MGGAC run on Pb2AuO2I (R-3m) finished: hole effective mass (harmonic mean over directions) = 0.972 m0
DFT-PBEsol run on As1 Li3 O4 (P-43n, cubic), +3% biaxial strain in the (001) plane finished: hole effective mass (harmonic mean over directions) = 1.835 m0, median optical excitation energy = 9.457 eV, strain energy per atom = 6.951 meV per atom, average in-plane normal stress (+ tensile, − compressive) = 3.830 GPa
TPSS run on C20H16 (P-1, triclinic) (remark: doubtful) finished: hole effective mass (harmonic mean over directions) = 3.408 m0
DFT-r2SCAN run on Hg1 S2 Te1 Zn2 (I-4m2, tetragonal) finished: hole effective mass (harmonic mean over directions) = 0.215 m0